First-principles data

Formula	Theory	Activation barrier for oxygen vacancy migration in three dimensions [eV]
A-type O₃Pr₂	r²SCAN (on a learned potential's structures, which DFT didn't relax again where its forces were small, with any size correction from that potential's own relaxations)	0.94